Calculated properties

ordered Ba₀.₅Sr₀.₅Ga₂Te₄ [C2], -0.75% uniaxial strain along [001]; GGA-PBEsol (remark: doubtful: the gap is so narrow that the bands may be crossed or inverted); computed smallest direct gap 0.531 eV
Zn2SnGeO6 [R3]; GGA-PBEsol; computed smallest direct gap 1.384 eV
ordered LiNb₀.₅Ta₀.₅O₃ [R3], on the lattice of Li2NbBiO6; GGA-PBE; computed smallest direct gap 4.135 eV
Ti₂ScYO₇ [C2], +2% uniaxial strain along [100], other dimensions held; GGA-PBEsol; computed smallest direct gap 3.827 eV